- tetragonal YRu₂Ge₂ (space group I4/mmm): DFT (r2SCAN) plasma energy 4.3 eV, root mean square Fermi speed 0.56 ×10⁶ m/s, coupling weighted logarithmic mean phonon energy 16 meV, coupling weighted root mean square phonon energy 19 meV, lambda times mean square phonon energy 110 meV², phonon energy below which half of lambda lies 14 meV
- monoclinic SrYAuTe₃ (space group P2₁/m): r2SCAN + SOC (remark: The undoped crystal's own electrons and holes change the coefficient by 10 μV/K or more up to 10¹⁸ per cm³ at 600 K and up to 10¹⁹ at 900 K, and the second set's often at heavier doping and lower temperature too. Those values hang on the gap, and on giving electrons and holes the same relaxation time. r2SCAN usually makes a gap too narrow. HSE06 gives these bands a gap of 0.79 eV) undoped conductivity over relaxation time (300 K) 9.5e-05 ×10¹⁸ per Ω m s, undoped conductivity over relaxation time (600 K) 0.030 ×10¹⁸ per Ω m s, undoped conductivity over relaxation time (900 K) 0.27 ×10¹⁸ per Ω m s
- rhombohedral BaNi₄O₈ (space group R3̄m): r2SCAN+U mean phonon frequency (Ba) 87 cm-1, mean phonon frequency (Ni) 337 cm-1, mean phonon frequency (O) 488 cm-1
- orthorhombic BaZnCl₄ (space group Pnna): r2SCAN+rVV10 isochoric specific heat at 298 K 0.412 J/(g K)
- Ge2As2Te5 (space group P-3m1), electrons: HSE06 + SOC Seebeck coefficient at 900 K (doping 1e+18 per cm³) -49 μV/K, Seebeck coefficient at 900 K (doping 1e+19 per cm³) -150 μV/K, Seebeck coefficient at 900 K (doping 1e+20 per cm³) -253 μV/K, Seebeck coefficient at 900 K (doping 1e+21 per cm³) -126 μV/K
- h-BN (space group P6₃/mmc), free carriers (electrons): r2SCAN + SOC Seebeck coefficient at 900 K (doping 1e+18 per cm³) -632 μV/K, Seebeck coefficient at 900 K (doping 1e+19 per cm³) -435 μV/K, Seebeck coefficient at 900 K (doping 1e+20 per cm³) -244 μV/K, Seebeck coefficient at 900 K (doping 1e+21 per cm³) -100 μV/K
- rhombohedral MgZnTe₂ (space group R3m): r2SCAN+rVV10 and r2SCAN (remark: signs depend on the cell's orientation) piezoelectric strain coefficient (d15) -3.2 pC/N, piezoelectric strain coefficient (d22) 0.0 pC/N, piezoelectric strain coefficient (d31) -0.6 pC/N, piezoelectric strain coefficient (d33) 0.9 pC/N
- tetragonal K₄U₃MoO₁₂ (space group I4/mmm): r2SCAN+U (remark: without LO-TO splitting) highest zone-center phonon 801 cm⁻¹
- Nb2BN (space group Cmcm): DFT (r2SCAN) mean phonon frequency (Nb) 219 cm-1, mean phonon frequency (B) 584 cm-1, mean phonon frequency (N) 495 cm-1
- tetragonal BaO2 (space group I4/mmm), electrons: HSE06 + SOC highest power factor over relaxation time (300 K) 4.0 ×10¹⁰ W/(m K² s), highest power factor over relaxation time (600 K) 11 ×10¹⁰ W/(m K² s), highest power factor over relaxation time (900 K) 20 ×10¹⁰ W/(m K² s)
- orthorhombic Ca₂Ge, free carriers (electrons): r2SCAN + SOC (remark: The undoped crystal's own electrons and holes change the coefficient by 10 μV/K or more up to 10¹⁸ per cm³ at 600 K and up to 10¹⁹ at 900 K, and the second set's often at heavier doping and lower temperature too. Those values hang on the gap, and on giving electrons and holes the same relaxation time. r2SCAN usually makes a gap too narrow. HSE06 gives these bands a gap of 0.74 eV) Seebeck coefficient at 900 K (doping 1e+18 per cm³) -256 μV/K, Seebeck coefficient at 900 K (doping 1e+19 per cm³) -381 μV/K, Seebeck coefficient at 900 K (doping 1e+20 per cm³) -232 μV/K, Seebeck coefficient at 900 K (doping 1e+21 per cm³) -113 μV/K
- monoclinic Tl₂C₂O₄ (space group P2₁/c), holes in the valence band: HSE06 + SOC Seebeck coefficient at 900 K (doping 1e+18 per cm³) 769 μV/K, Seebeck coefficient at 900 K (doping 1e+19 per cm³) 570 μV/K, Seebeck coefficient at 900 K (doping 1e+20 per cm³) 373 μV/K, Seebeck coefficient at 900 K (doping 1e+21 per cm³) 182 μV/K
- tetragonal Ca₄Sb₂S (space group I4̄2d): r2SCAN+rVV10 and r2SCAN mean longitudinal polar phonon 22 meV
- monoclinic ZnIn₂TeS₃ (space group P2/m), calculated at 600 K: r2SCAN+rVV10 lattice thermal conductivity within one 100 nm grain (a) 1.7 W/(m K), lattice thermal conductivity within one 100 nm grain (b) 2.2 W/(m K), lattice thermal conductivity within one 100 nm grain (c) 0.50 W/(m K)
- orthorhombic In₂SiO₅ (space group Pnnm), calculated at 600 K: DFT (r2SCAN) lattice thermal conductivity (a) 2.4 W/(m K), lattice thermal conductivity (b) 3.5 W/(m K), lattice thermal conductivity (c) 3.5 W/(m K)
- orthorhombic Ca₅Ga₂Sb₆ (space group Pbam): r2SCAN + SOC (remark: The undoped crystal's own electrons and holes change the coefficient by 10 μV/K or more up to 10¹⁹ per cm³ at 300 K, up to 10²⁰ at 600 K and up to 10²⁰ at 900 K, and the second set's often at heavier doping and lower temperature too. Those values, of which some even have their sign reversed, hang on the gap, and on giving electrons and holes the same relaxation time. r2SCAN usually makes a gap too narrow. HSE06 gives these bands a gap of 0.30 eV) undoped conductivity over relaxation time (300 K) 0.52 ×10¹⁸ per Ω m s, undoped conductivity over relaxation time (600 K) 3.2 ×10¹⁸ per Ω m s, undoped conductivity over relaxation time (900 K) 6.7 ×10¹⁸ per Ω m s
- monoclinic K₂AgF₄ (space group P2₁/c): DFT (r2SCAN) rms displacement at 298 K (K, a) 0.131 Å, rms displacement at 298 K (K, b) 0.144 Å, rms displacement at 298 K (K, c) 0.123 Å, rms displacement at 298 K (Ag, a) 0.115 Å, rms displacement at 298 K (Ag, b) 0.115 Å, rms displacement at 298 K (Ag, c) 0.117 Å
- orthorhombic K₂SiAs₂ (space group Ibam), free carriers (electrons): HSE06 + SOC Seebeck coefficient at 300 K (doping 1e+18 per cm³) -536 μV/K, Seebeck coefficient at 300 K (doping 1e+19 per cm³) -340 μV/K, Seebeck coefficient at 300 K (doping 1e+20 per cm³) -158 μV/K, Seebeck coefficient at 300 K (doping 1e+21 per cm³) -52 μV/K
- orthorhombic CaAgO₂ (space group Cmmm): DFT (r2SCAN) (remark: has imaginary modes; may be too low, without LO-TO splitting) highest phonon frequency 470 cm-1
- orthorhombic IrSbSe (space group Pca2₁): r2SCAN + SOC (remark: The undoped crystal's own electrons and holes change the coefficient by 10 μV/K or more up to 10¹⁸ per cm³ at 900 K, and the second set's often at heavier doping and lower temperature too. Those values hang on the gap, and on giving electrons and holes the same relaxation time. r2SCAN usually makes a gap too narrow. HSE06 gives these bands a gap of 1.55 eV) undoped Seebeck coefficient (600 K) -106 μV/K, undoped Seebeck coefficient (900 K) -155 μV/K
- K2NiF4-type Rb₂CdCl₄, holes in the valence band: HSE06 + SOC Seebeck coefficient at 600 K (doping 1e+18 per cm³) 755 μV/K, Seebeck coefficient at 600 K (doping 1e+19 per cm³) 557 μV/K, Seebeck coefficient at 600 K (doping 1e+20 per cm³) 362 μV/K, Seebeck coefficient at 600 K (doping 1e+21 per cm³) 182 μV/K
- monoclinic BaNiFeF₇ (space group Cc): r2SCAN+U (remark: without LO-TO splitting) highest zone-center phonon 561 cm⁻¹
- monoclinic Na₂Zn(SO₄)₂·4H₂O (space group P2₁/c): DFT (r2SCAN) (remark: without LO-TO splitting) highest zone-center phonon 3536 cm⁻¹
- monoclinic La₂(CN₂)₃ (space group C2/m): DFT (r2SCAN) energy above hull 0.0 meV/atom, cohesive energy 6.33 eV/atom, density 4.00 g/cm³
- Mn(H2PO4)2·2H2O (space group P21/c): hybrid DFT (HSE06) electronic permittivity 2.41, refractive index 1.55, birefringence 0.069, reflectance below the gap 0.047, electronic polarisability 14.6 Å³ per formula unit
- rhombohedral GaAlSb₂ (space group R3m): DFT (r2SCAN) band gap's slope at 300 K (by vibrations at a fixed lattice) -0.26 meV/K, band gap's zero point shift (by vibrations at a fixed lattice) -29 meV, band gap's shift at 300 K (by vibrations at a fixed lattice) -89 meV
- orthorhombic K₂CuTaSe₄ (space group Fddd), calculated at 300 K: r2SCAN+rVV10 cubic forces at classical thermal displacements percent of harmonic 21, four phonon percent of heat carrying phonons scattering 18, tunnelling percent of conductivity 17
- monoclinic PbTiO₃ (space group P2₁/m): DFT (r2SCAN) mean phonon frequency (Pb) 78 cm-1, mean phonon frequency (Ti) 350 cm-1, mean phonon frequency (O) 392 cm-1
- rhombohedral TeSe₂ (space group R3̄m): r2SCAN and r2SCAN+rVV10 static dielectric constant 98.6
- BaRuO5 (space group R-3c): DFT (r2SCAN) highest polar longitudinal frequency 833 cm-1
- cubic Si₆₄Se (space group P4̄3m): DFT (r2SCAN) volume 20.2 Å³ per atom
- In2GaAs3 (space group I-4m2), at 300 K: r2SCAN+rVV10 frequency below which heat is carried (50%) 38 cm-1, frequency below which heat is carried (90%) 97 cm-1